[r2SCAN + spin-orbit coupling] F6 Ge1 K2 V1 (P-1): magnetocrystalline anisotropy (MCA) = 0.0008 meV per magnetic atom
[r2SCAN + spin-orbit coupling] Co3 Mg2 Si1 (R-3m): magnetocrystalline anisotropy (MCA) = 0.27 meV per magnetic atom
[r2SCAN + spin-orbit coupling] Cu1 Ga1 V2 (Pmmm): magnetocrystalline anisotropy (MCA) = 0.017 meV per magnetic atom
[r2SCAN + spin-orbit coupling] Mn2CrSe6 (C2/m): magnetocrystalline anisotropy (MCA) = 0.089 meV per magnetic atom
[r2SCAN + spin-orbit coupling] Cr1 Ru6 Ti5 (Immm): magnetocrystalline anisotropy (MCA) = 0.33 meV per magnetic atom
[r2SCAN + spin-orbit coupling] Ni12PtGe3 (P4/mmm): magnetocrystalline anisotropy (MCA) = -1.0 meV per magnetic atom
[r2SCAN + spin-orbit coupling] Mn3Cu4Ge2 (P-62m): magnetocrystalline anisotropy (MCA) = 0.099 meV per magnetic atom
[r2SCAN + spin-orbit coupling] Cr3 Rh1 V4 (P4/mmm): magnetocrystalline anisotropy (MCA) = -0.011 meV per magnetic atom
[r2SCAN + spin-orbit coupling] Cu2 Ga1 Mn1 Se4 (I-4): magnetocrystalline anisotropy (MCA) = -0.15 meV per magnetic atom
[r2SCAN + spin-orbit coupling] Fe1 Zn3 Zr4 (P4/mmm): magnetocrystalline anisotropy (MCA) = 0.11 meV per magnetic atom